DFT results

FeRuTe4 (space group P2/m), electrons
functional: r2SCAN + spin-orbit coupling
remark: The undoped crystal's own electrons and holes change the coefficient by 10 μV/K or more up to 10¹⁹ per cm³ at 600 K and up to 10²⁰ at 900 K, and the second set's often at heavier doping and lower temperature too. Those values, of which some even have their sign reversed, hang on the gap, and on giving electrons and holes the same relaxation time. r2SCAN usually makes a gap too narrow
thermopower S with 1e+18 carriers/cm³ at 900 K: 34 uV/K
thermopower S with 1e+19 carriers/cm³ at 900 K: -55 uV/K
thermopower S with 1e+20 carriers/cm³ at 900 K: -343 uV/K
thermopower S with 1e+21 carriers/cm³ at 900 K: -209 uV/K

Heusler LiAg2In, electron carriers
functional: r2SCAN + spin-orbit coupling
remark: The undoped crystal's own electrons and holes change the coefficient by 10 μV/K or more up to 10²¹ per cm³ at 300 K, up to 10²¹ at 600 K and up to 10²¹ at 900 K, and the second set's often at heavier doping and lower temperature too. Those values, of which some even have their sign reversed, hang on the overlap, and on giving electrons and holes the same relaxation time. r2SCAN can close a real gap
thermopower S with 1e+18 carriers/cm³ at 900 K: 1 uV/K
thermopower S with 1e+19 carriers/cm³ at 900 K: 1 uV/K
thermopower S with 1e+20 carriers/cm³ at 900 K: 1 uV/K
thermopower S with 1e+21 carriers/cm³ at 900 K: 1 uV/K